| Compound | Symmetry | Functional | Remark | Result |
|---|---|---|---|---|
| NbCr5B3 | Pmma, #51 | PBE | - | enthalpy of formation -0.34 eV atom⁻¹ |
| Sn2GeSi4 | R3m, #160 | SevenNet-0 (machine-learned potential) | - | Voigt–Reuss–Hill shear modulus 16.84 GPa; VRH Young's modulus 46.16 GPa; elastic stiffness coefficient c11 85.42 GPa; elastic stiffness coefficient c12 43.94 GPa; elastic stiffness coefficient c13 46.61 GPa; elastic stiffness coefficient c33 88.55 GPa |
| 3R-InAgO2 | - | r2SCAN | doubtful | harmonic mean of the directional hole effective masses 0.981 m_0 |
| Cd6SeSTe4 | C222, #21 | MS2 | doubtful: it includes the strain energy of another functional's geometry | enthalpy of formation -0.44 eV atom⁻¹ |